Calculated properties

amorphous SiO2 with 4.1×10¹⁴ OH/cm², reaction C8H11O2Si* + H* → C6H6 + C2H6O2Si* at a full inhibitor layer of trimethoxy(phenyl)silane (bound by SiPh(OMe)3 + H* → SiC8H11O2* + CH4O; 2.1 per nm²), 1.45 nm² supercell
functional: transition-state theory on r2SCAN+rVV10
remark: this method missed its lab check on layers' densities and losses; one patch of a glass that a learned potential made; the slab has a lower form
Arrhenius activation energy of the forward reaction (250 °C): 1.72 eV
log10 of the prefactor of the forward reaction in s⁻¹ (250 °C): 12.5
log10 of the rate constant of the forward reaction in s⁻¹ (250 °C): -4.1
log10 of the reverse rate constant in s⁻¹ (250 °C): -14.5
Arrhenius activation energy of desorption of the gaseous product (250 °C): 0.35 eV
log10 of the prefactor of desorption of the gaseous product in s⁻¹ (250 °C): 14.9

silicon, carbon interstitial defect complexed with a carbon interstitial defect, charge -1, spin 1/2, about Cs symmetry, nucleus: Si with 4 Si at 2.31 to 2.36 Å, 3.35 Å from the atom with the most spin, mean of 2 alike
functional: DD-PBE0 on HSE06 geometries
net spin on the atom (in its Voronoi cell): 0.038 electrons

a-InGaZnO4, O atom (neighbours Ga at 1.94 Å (which has 5 O), In at 2.28 Å (6 O), In at 2.33 Å (5 O), Zn at 2.34 Å (5 O), In at 2.43 Å (6 O)), quenched sample no. 6, free of defects
functional: r2SCAN ΔSCF
remark: not checked against measurements; a learned potential made the glass
core-level O 1s binding-energy shift (relative to its element's mean in the defect-free film): -0.15 eV

the reaction Ru(C2H5)Cp(CO)2* → Ru(C2H5)(CO)2* + (Cp)* on Ru(0001)
functional: optB88-vdW//rev-vdW-DF2
remark: the same calculation in rev-vdW-DF2 missed its lab check; DFT didn't follow the whole path
activation barrier from the adsorbed reactant: 0.54 eV
energy of the transition state relative to the gas-phase reactant: -2.11 eV